Calculated properties

r²SCAN molecular dynamics predicts that the recoil ejection of H from the surface of initially adsorbate-free Cu(111) slab with H added at an areal density of 1.5 nm⁻² (PKA: outermost H with 3 H–Cu bonds to the surface, E_PKA = 2.719 eV, direction: outward normal, cell: 0.66 nm², temperature: 0 K, one trajectory) has an atomic-sphere magnetic moment of the H at t = 2.43 fs of 0.00 μ_B, an atomic-sphere magnetic moment of the H at t = 5.37 fs of 0.00 μ_B, an atomic-sphere magnetic moment of the H at t = 9.68 fs of 0.28 μ_B and an atomic-sphere magnetic moment of the H at t = 15.17 fs of 0.34 μ_B.